First-principles data

Formula & Symmetry & System & experimental value & Functional & Remark & Result \\
\hline
MnFe2Co & I4/mmm & - & - & OFR2 & - & net spin moment 1.16 μB per atom \\
PtCl3I & C2/m & - & - & r2SCAN+D3(BJ) & without LO-TO splitting & ω_max(Γ) 332 cm⁻¹ \\
TaRuP & F-43m & - & - & GGA-PBEsol & - & ΔEf -0.54 eV per atom \\
CdPb5S2Se4 & P1 & - & - & r²SCAN & doubtful: two programs disagree under PBEsol & ρ 7.607 g/cm^3 \\
fergusonite yttrium niobate & C2/c & - & highest zone-centre phonon = 832 cm⁻¹ (M fergusonite (monoclinic), Raman-active modes only, Raman spectroscopy) & GGA-PBEsol & without LO-TO splitting & ω_max(Γ) 799 cm⁻¹ \\
YVB4 & P6/mmm & - & - & GGA-PBEsol & without LO-TO splitting & ω_max(Γ) 800 cm⁻¹ \\
AlB2N3 & I-4m2 & +1% biaxial strain in the (001) plane & - & r²SCAN & - & calculated electronic band gap 3.76 eV \\
LuPd2Ga2 & I4/mmm & - & - & GGA-PBEsol & - & ΔEf -0.74 eV per atom \\
HfPd2Cu & P4/mmm & - & - & LDA & - & lowest ω_opt(Γ) (< 0 if imaginary) 115.7 cm⁻¹ \\
hafnium orthosilicate (HfSiO4) & I4_1/amd & +4.5% shear strain between [110] and [001] & - & HSE & - & calculated minimum vertical band gap 7.103 eV \\
TaPd3 & Pmmn & - & - & EAM (force field) & without LO-TO splitting & ω_max(Γ) 201 cm⁻¹ \\
Mg4STe3 & R3m & - & - & optPBE-vdW & - & electron effective mass m* 0.23 m₀ \\
LaAg4In & Cmmm & - & - & r²SCAN & - & average volume per atom 21.9 Å³/atom \\
Fe3GaSn2 & P6/mmm & - & - & LDA & - & highest spin moment of any atom 1.836 μ_B \\
Zr2Au & C2/m & - & - & HSE & - & calculated electronic band gap 0.00 eV \\
CsKH2I4 & I422 & at 1.5 GPa & - & HSE & - & calculated minimum vertical band gap 4.758 eV \\
Mg2AsPS6 & R3 & - & - & mBEEF & doubtful: it includes the strain energy of another functional's geometry & ΔEf -0.76 eV per atom \\
Ca3GeO5 & P-43m & - & - & DD-PBE0 & - & calculated electronic band gap 5.22 eV \\
Mo3S3Se2Te & P3m1 & +1.6% uniaxial strain along [1-100], other dimensions held & - & GFN1-xTB (tight binding) & doubtful: it relaxed to a cell whose proportions differ from the given one's by over 8% & lowest ω_opt(Γ) (< 0 if imaginary) 17.72 cm⁻¹ \\
CuInSO & C2/m & - & - & AM05 & - & electron effective mass m* 0.26 m₀ \\
BiSbAs2 & R3m & +1% uniaxial strain along [1-100] & - & PBEsol+D3 & - & electronic density of states near the Fermi level (within about 0.2 eV) 0.229 states/eV per atom; avg. Fermi velocity vF 5.705 10⁵ m/s; strain energy Es 0.527 meV/atom; uniaxial stress σ (positive in tension) 0.678 GPa \\
In2BP3 & I-4m2 & -1.5% uniaxial strain along [001] & - & TPSS & - & calculated electronic band gap 0.32 eV \\
BaZnGa2Al & I-4m2 & +2% uniaxial strain along [001], other dimensions held & - & GGA-PBEsol & - & calculated electronic band gap 0.00 eV \\
vanadium aluminum carbide MAX phase & P6_3/mmc & - & - & r²SCAN & - & electronic density of states near the Fermi level (within about 0.2 eV) 0.544 states/eV per atom \\
w-boron nitride & P6_3mc & -0.5% biaxial strain in the (11-20) plane & unstrained BN (hexagonal, P63/mmc): exciton binding energy = 150 meV (approximate); unstrained BN (zincblende, F-43m): refractive index = 2.1 & HSE06+BSE & - & binding energy of the lowest zero-momentum exciton 0.588 eV; lowest optically allowed excitonic transition energy 9.485 eV; index of refraction n at a wavelength of 589 nm accounting for electron-hole attraction 2.191 \\
LiBr2 & P-1 & - & - & GGA-PBEsol & without LO-TO splitting & ω_max(Γ) 289 cm⁻¹ \\
TiMoTaSe6 & P3m1 & - & - & LDA & - & electronic density of states near the Fermi level (within about 0.2 eV) 0.467 states/eV per atom \\
TiTaAgAl5 & P4/mmm & - & - & HSE & - & electronic density of states near the Fermi level (within about 0.2 eV) 0.499 states/eV per atom \\
C40 vanadium disilicide & - & +2.4% uniaxial strain along [11-20] & unstrained VSi2 (P6222): band gap = 0 eV (a metal, no gap) & LDA & - & calculated electronic band gap 0.00 eV \\
Ta4GaC2As & P-6m2 & - & - & MACE-MPA-0 (machine-learned potential) & without LO-TO splitting & ω_max(Γ) 536 cm⁻¹ \\
LuScN2 & P3m1 & - & - & PET-OMat-S (machine-learned potential) & - & GH 140.7 GPa; Hill Young's modulus EH 336.5 GPa; single-crystal elastic constant C11 371.8 GPa; single-crystal elastic constant C12 95.75 GPa; single-crystal elastic constant C13 85.61 GPa; single-crystal elastic constant C33 380.9 GPa \\
HfZrGe2O8 & Cm & at 15 GPa & - & r2SCANh+SOC & - & calculated minimum vertical band gap 5.790 eV \\